Computed values

KSrBiI6 (space group No. 149)
functional: WC
mean electron mass: 0.90 electron masses

FeCuB2 (space group No. 44)
functional: HISS
calculated band gap: 0.00 eV

Ta2W3 (space group No. 166)
functional: r2SCAN+SOC
density of states within about 0.2 eV of the Fermi level: 0.553 states/eV per atom

PtAgCu3 (space group R3m), on the lattice of NiAgCu3
functional: vdW-DF-C09
calculated band gap: 0.00 eV

BaInGaTe4 (space group No. 111)
functional: PBEsol
hole mass (harmonic mean over directions): 0.267 m_e
shear modulus (Hill average): 12.98 GPa
Young's modulus (Hill average): 32.88 GPa
elastic constant C11: 37.25 GPa
elastic constant C12: 14.79 GPa

Ag2CdSnSe3S (space group Pm)
functional: PBEsol
volume: 26.4 Å³ per atom

TaNbAg (space group No. 129)
functional: HSE12
volume: 17.7 Å³ per atom

BaZn2AgGa (space group I4mm)
functional: AM05
volume: 21.9 Å³ per atom

Sr4SbBiO (space group I4mm)
functional: SevenNet-0 (machine-learned potential)
shear modulus (Hill average): 10.81 GPa
Young's modulus (Hill average): 29.19 GPa
elastic constant C11: 68.21 GPa
elastic constant C12: 22.66 GPa
elastic constant C13: 19.73 GPa
elastic constant C33: 40.53 GPa

K5RbOTe2 (space group No. 107)
functional: MS0
volume: 35.2 Å³ per atom

Ba2LaTaO6 (space group No. 87)
functional: PBEsol
volume: 15.8 Å³ per atom

Cd3SSe2 (space group I-4m2)
functional: r2SCAN
lowest optical phonon at the zone centre (negative if imaginary): 40.66 cm⁻¹
mean lattice thermal conductivity at 300 K: 7.850 W/(m K)
lattice thermal conductivity across the c axis at 300 K: 8.455 W/(m K)
mean lattice thermal conductivity at 300 K with a single isotope of each element: 8.099 W/(m K)

Sr6AuN (space group C2/m)
functional: r2SCAN
lowest optical phonon at the zone centre (negative if imaginary): 51.41 cm⁻¹

CsRbH4N2 (space group No. 6), +3% biaxial strain in the (001) plane
functional: PBEsol
energy relative to the unstrained cell: 0.818 meV/atom
mean in-plane stress, positive in tension: 0.137 GPa

Fe4AlGaB4 (space group No. 12)
functional: LDA
calculated band gap: 0.00 eV

NbRuFe4 (space group F-43m)
functional: TM
volume: 12.3 Å³ per atom

Ag5Li (space group No. 47)
functional: r2SCAN+SOC
density of states within about 0.2 eV of the Fermi level: 0.258 states/eV per atom

Ga2Al4PNAs4 (space group Cm)
functional: HSE06
lowest optical phonon at the zone centre (negative if imaginary): 82.24 cm⁻¹

NiGaF6 (space group No. 148)
functional: WC
remark: doubtful: it includes the strain energy of another functional's geometry
energy of formation: -2.06 eV per atom

Na4H2O2BrCl (space group Pm), -3% uniaxial strain along [010], other dimensions held
functional: r2SCAN
energy relative to the unstrained cell: 3.431 meV/atom
uniaxial stress, positive in tension: -2.387 GPa

NaSr2Nb3O10 (space group No. 123)
functional: PBEsol
mean electron mass: 0.40 electron masses

HfO2 (space group No. 29)
functional: DD-RSH-CAM
calculated smallest direct gap: 7.296 eV
experiment: HfO2 (phase not stated): smallest direct gap 5.9 eV

GaAl3N2Sb2 (space group P3m1)
functional: r2SCAN+D3(BJ)
density of states within about 0.2 eV of the Fermi level: 0.209 states/eV per atom

HgGa2PbCl4 (space group No. 12)
functional: r2SCAN
mean distance from the Ga site to its 8 nearest neighbours: 3.137 Å

CdHgZn3Se5 (space group No. 160)
functional: r2SCAN-L
hole mass (harmonic mean over directions): 0.241 m_e

ScN (space group No. 194), on the lattice of YN
functional: PBEsol
lowest optical phonon at the zone centre (negative if imaginary): -197.7 cm⁻¹

TiV2Si6 (space group No. 21), on the lattice of TiNb2Si6
functional: PBEsol
electron-phonon coupling constant λ: 0.240
electrons' mean free path at 300 K: 10.02 nm

half-Heusler TiIrAs
functional: PBEsol
remark: doubtful
static permittivity: 26.2

Hf3PtS3Se5 (space group No. 156)
functional: r2SCAN+rVV10
lattice constant a: 3.687 Å
lattice constant c: 23.63 Å
density: 7.291 g/cm³
mean distance to the nearest neighbour: 2.569 Å
shortest distance from Se to its first shell of neighbours: 2.494 Å
longest distance from Se to its first shell of neighbours: 2.670 Å

CsGaPH (space group P3m1)
functional: evGW@r2SCAN
calculated smallest direct gap: 2.910 eV

CdSc2In (space group No. 12)
functional: LAK
calculated band gap: 0.00 eV

LuRuIn5 (space group No. 123), on the lattice of LaRuIn5
functional: WC
density of states within about 0.2 eV of the Fermi level: 0.442 states/eV per atom